| Formula | Symmetry | System | Theory | Result |
|---|---|---|---|---|
| Zr3Rh2AuAl3 | P-62m | Au-197 Mossbauer data | r2SCAN | Au quadrupole splitting 2.81 mm/s; EFG V_zz (Au) 26.5 ×10²¹ V/m²; EFG asymmetry (Au) 0.00 |
| HfP2Se6 | R3 | - | r2SCAN+rVV10 | per-axis rms displacement of Hf atoms from equilibrium at 0 K 0.035 angstrom; per-axis rms displacement of P atoms from equilibrium at 0 K 0.047 angstrom; per-axis rms displacement of Se atoms from equilibrium at 0 K 0.047 angstrom |